With r2SCAN ΔSCF on HSE06 geometries, we obtain for the mean line of the regular Y atoms inside the amorphous Y2O3 in a stack of all-amorphous Y2O3-on-SiO2 stack (remark: one small model of the interface) an Y 3d binding energy measured from the amorphous Y2O3 valence-band maximum minus that of gaseous YF3 measured from the vacuum level of -10.68 eV.

With LAK ΔSCF on r2SCAN geometries, we obtain for an added Y atom (bonded to 7 O at 2.10 to 2.67 Å and 1 N at 2.87 Å; 2.8 Å into the monoclinic HfO2(010) from the electrode's outer plane) at Y on Hf's site (2.8 Å into the monoclinic HfO2(010) from the electrode's outer plane) in a stack of TiN(001)/m-HfO2(010)/TiN(001) stack (remark: atoms' shifts narrowly missed their lab check; one small model of the interface; the stack has a lower, rebuilt form; the oxide's binding energies are probably too high) an Y 3d binding energy relative to gas-phase YF3 (solid referenced to the Fermi level, gas to the vacuum level) of -7.98 eV.